Simulation summary

Q: What does DFT (PBEsol) give for BaSrZrSnO6 (space group F-43m) ((001) in-plane biaxial strain of -1.2%)?
A: The energy relative to the unstrained cell is 4.686 meV/atom and the mean in-plane stress, positive in tension is -4.435 GPa.

Q: What does RPBE give for Ba3SrO4 (space group Pm-3m) (strained +0.75% in shear between [110] and [001])?
A: The energy relative to the unstrained cell is 0.157 meV/atom and the shear stress is 0.309 GPa.

Q: What does rev-vdW-DF2 give for Mo2S3Se (space group P21/m) (+2.4% (001) biaxial strain, out-of-plane dimension fixed)?
A: The energy relative to the unstrained cell is 15.86 meV/atom and the mean in-plane stress, positive in tension is 5.674 GPa.

Task: estimate the DFT (PBEsol) result for Y2Sc3N5 (space group C2/m) (+3% biaxial strain in the (100) plane).
Answer: energy relative to the unstrained cell 27.46 meV/atom and mean in-plane stress, positive in tension 11.34 GPa

Q: What does PET-OMAD-S (machine-learned potential) give for IrCoSi2 (space group P21) (uniaxially strained by +1.2% along [001])?
A: The energy relative to the unstrained cell is 0.730 meV/atom and the uniaxial stress, positive in tension is 1.639 GPa.

Q: What does MACE-MPA-0 (machine-learned potential) give for Au3Cu2Ag3 (space group P-4m2) ((001) in-plane biaxial strain of +3%)?
A: The energy relative to the unstrained cell is 6.162 meV/atom and the mean in-plane stress, positive in tension is 1.723 GPa.

Task: estimate the PET-OMat-S (machine-learned potential) result for Sc2InAl3N6 (space group Cm) ((001) in-plane biaxial strain of -3%).
Answer: energy relative to the unstrained cell 23.05 meV/atom and mean in-plane stress, positive in tension -10.68 GPa

Task: estimate the PET-OMat-S+D3(BJ) (machine-learned potential) result for SnGeSiN4 (space group Pm) (uniaxially strained by +0.5% along [100]).
Answer: energy relative to the unstrained cell 0.313 meV/atom and uniaxial stress, positive in tension 0.141 GPa

Task: estimate the PBE+D3 result for Hg4ZnS5 (space group R3m) (-2.4% (10-10) biaxial strain, out-of-plane dimension fixed).
Answer: energy relative to the unstrained cell 13.00 meV/atom and mean in-plane stress, positive in tension -3.681 GPa

Q: What does MACE-MPA-0 (machine-learned potential) give for InGa2AlO6 (space group Cm) ((001) in-plane biaxial strain of +1.6%)?
A: The energy relative to the unstrained cell is 5.115 meV/atom and the mean in-plane stress, positive in tension is 4.325 GPa.

Q: What does MACE-MPA-0 (machine-learned potential) give for HfSnS4 (space group Imma) (-2.25% (010) biaxial strain, out-of-plane dimension fixed)?
A: The energy relative to the unstrained cell is 8.299 meV/atom and the mean in-plane stress, positive in tension is -2.617 GPa.

Q: What does DFT (PBEsol) give for LiCa3MgB3N6 (space group R-3m) ((0001) in-plane biaxial strain of +1.2%)?
A: The energy relative to the unstrained cell is 2.208 meV/atom and the mean in-plane stress, positive in tension is 2.452 GPa.